{"formula": "pristine TiN(100)", "case": "surface Ti atom (bonded to 5 N, and to O of the adsorbate; 0.1 Å below the adsorbate-free surface's top heavy atom; one of 2 alike) beside intact adsorbed MeSO3H, areal coverage of 0.86 per square nanometer", "xc": "PBEsol ΔSCF on r²SCAN+rVV10 geometries", "remark": "its lab check passed, but had no case like this; its calibration, in a metal, may not carry over; at best metastable, as a reacted form is lower", "core-level Ti 2p3/2 binding energy (from the Fermi level, calibrated to one measured line) [eV]": 454.80}
{"formula": "bare TiSi2 (001) substrate (C54 phase)", "case": "surface Ti atom (bonded to 8 Si, and to Cl of the adsorbate; 0.1 Å above the adsorbate-free surface's top heavy atom; one of 3 alike) beside intact adsorbed BCl3, areal coverage of 0.64 per square nanometer", "xc": "PBEsol ΔSCF on r²SCAN+rVV10 geometries", "remark": "its lab check passed, but had no case like this; the thin slab distorts; the surface is metastable, as it has a lower form; its calibration, in a metal, may not carry over", "core-level Ti 2p3/2 binding energy (from the Fermi level, calibrated to one measured line) [eV]": 453.97}
{"formula": "OH-terminated anatase TiO2(001) (4.7 terminal OH nm⁻²)", "case": "surface Ti atom (bonded to 5 O; 1.7 Å below the surface's top heavy atom; one of 9 alike)", "xc": "HSE06 ΔSCF on r²SCAN+rVV10 geometries", "remark": "the real surface's full reconstruction is left out; its calibration, in a metal, may not carry over; less sure for a transition metal in a compound", "core-level Ti 2p3/2 binding energy (from the vacuum level, calibrated to one measured line) [eV]": 463.44}
{"formula": "amorphous HfO2 layer between (001)-oriented TiN electrodes with an additional 5.2 oxygen atoms per square nanometre", "case": "Ti atom (bonded to 5 N at 1.96 to 2.13 Å and 1 O at 2.24 Å; bonded to the added O; 2.0 Å into the electrode from the electrode's outer plane) at O on N's site (4.3 Å into the electrode from the electrode's outer plane) in a stack", "xc": "LAK ΔSCF on r²SCAN geometries", "remark": "atoms' shifts narrowly missed their lab check; one small model of the interface; the stack has a lower, rebuilt form", "core-level Ti 2p3/2 binding energy (from the Fermi level, calibrated to one measured line) [eV]": 455.39, "core-level Ti 2p binding-energy shift (relative to the mean line inside the electrode without the defect) [eV]": 0.46}